{"formula": "Ra3GaN3", "sg": "Pnma", "xc": "r²SCAN", "modulus of rigidity [GPa]": 14, "Young's modulus (Y) [GPa]": 36}
{"formula": "Ge(SO4)2", "sg": "P2_1/c", "case": "face: (0 1 1)", "xc": "a search for surface states (r2SCAN)", "computed total extent of surface states into the band gap [eV]": 1.73, "computed in-gap extent of occupied surface states above the bulk VBM [eV]": 1.73, "computed extent of unoccupied surface states into the band gap [eV]": 0.00}
{"formula": "SrSnTe2 (10-11)", "sg": "R-3m", "xc": "r2SCAN+rVV10", "surface energy [J/m²]": 0.44}
{"formula": "Ti2GeSi3", "sg": "Amm2", "xc": "r²SCAN", "E_f [eV atom⁻¹]": -0.49}
{"formula": "BaCdH4", "sg": "Pnma", "xc": "r²SCAN", "magnetic moment [Bohr magnetons per atom]": 0.00}
{"formula": "Ge3As2Te6", "sg": "Cm", "xc": "HSE", "computed smallest direct band-gap energy Eg,dir [eV]": 0.59}
{"formula": "Ti2GeO6", "sg": "Ibam", "xc": "HSEsol", "E_f [eV atom⁻¹]": -2.68}
{"formula": "Li2Zn5TiS8", "sg": "P-4", "case": "(001) surface", "xc": "r²SCAN", "surface energy [J/m²]": 0.54}
{"formula": "Nd2ZnO4", "sg": "P4_2/ncm", "case": "start: r²SCAN", "xc": "G₀W₀@r2SCAN", "remark": "4f levels left out", "minimum direct gap from r²SCAN-based G₀W₀ [eV]": 3.56, "energy difference between the lowest direct and fundamental quasiparticle gaps (G₀W₀, r²SCAN starting point) [eV]": 0.00}
{"formula": "Ta4AsSe", "sg": "Pmma", "xc": "r2SCAN+rVV10", "modulus of rigidity [GPa]": 75, "Young's modulus (Y) [GPa]": 179}
{"formula": "Tb2Ge2O7 (20-1)", "sg": "C2/m", "xc": "r²SCAN", "surface energy [J/m²]": 1.09}
{"formula": "La2InAlO6", "sg": "P2_1/c", "xc": "r2SCANh", "E_f [eV atom⁻¹]": -3.20}